formula, space group, theory, "DD-r²SCANH direct–fundamental gap difference E_g,dir − E_g [eV]"
Pb₄TiGe₃O₁₂, "R3m, no. 160", DD-r2SCANH with spin-orbit coupling, 0.37
spinel ZnIn2O4, Fd-3m, DD-r2SCANH with spin-orbit coupling, 0.02
RaPbF₆, "Cmme, no. 67", DD-r2SCANH with spin-orbit coupling, 0.13
Be₅Al₁₃C₄N₁₁, "P3m1, no. 156", DD-r2SCANH, 0.89
LiGaAlAsTe₂, "Cmc2₁, no. 36", DD-r2SCANH with spin-orbit coupling, 0.00
BaCa2MgCd5AsP5, Cm, DD-r2SCANH with spin-orbit coupling, 0.00
Lu₂O₃, "R3̄c, no. 167", DD-r2SCANH with spin-orbit coupling, 0.00
CdZnInOF₅, "Cmmm, no. 65", DD-r2SCANH with spin-orbit coupling, 0.60
Rb2YReN4, Pc, DD-r2SCANH with spin-orbit coupling, 0.04
CsInTe2, C2/c, DD-r2SCANH with spin-orbit coupling, 0.36
CuZn2AlS4, I-4, DD-r2SCANH with spin-orbit coupling, 0.00
MgSiF₆, "P312, no. 149", DD-r2SCANH, 0.18
NaI, "P6₃/mmc, no. 194", DD-r2SCANH with spin-orbit coupling, 0.00
HgCd(CO3)2, R-3, DD-r2SCANH with spin-orbit coupling, 0.65
Hg₂VO₃, "P1̄, no. 2", DD-r2SCANH with spin-orbit coupling, 0.72
LiInGaAsTe₂, "Imm2, no. 44", DD-r2SCANH with spin-orbit coupling, 0.00
ZnAlF₅, "C2/c, no. 15", DD-r2SCANH with spin-orbit coupling, 0.01
ScInO₃, "R3̄, no. 148", DD-r2SCANH with spin-orbit coupling, 0.20
HgBe₃Te₄, "C2, no. 5", DD-r2SCANH with spin-orbit coupling, 0.10
defect chalcopyrite ZnIn₂Te₄, -, DD-r2SCANH with spin-orbit coupling, 0.00
PbSi₂O₆, "C2/c, no. 15", DD-r2SCANH with spin-orbit coupling, 0.13
BiAsO₄, "P2₁/c, no. 14", DD-r2SCANH with spin-orbit coupling, 0.09
Na₂S₃, "C2, no. 5", DD-r2SCANH, 0.10
P-phase NaNbO3, Pbcm, DD-r2SCANH with spin-orbit coupling, 0.00
TiSnF6, R-3, DD-r2SCANH with spin-orbit coupling, 0.01
ZnBe₄Se₅, "R3m, no. 160", DD-r2SCANH with spin-orbit coupling, 1.01
Fe₃RuS₈, "P2/m, no. 10", DD-r2SCANH with spin-orbit coupling, 0.45
ScAlO3 perovskite, Pnma, DD-r2SCANH, 0.17
Be₂B₂O₅, "Pna2₁, no. 33", DD-r2SCANH, 0.46
ordered Hg₀.₅Zn₀.₅BeTe₂, "I4̄, no. 82", DD-r2SCANH with spin-orbit coupling, 0.11
Sr₂CdP₂, "Cmc2₁, no. 36", DD-r2SCANH with spin-orbit coupling, 0.00
AgVO3, R3c, DD-r2SCANH with spin-orbit coupling, 0.04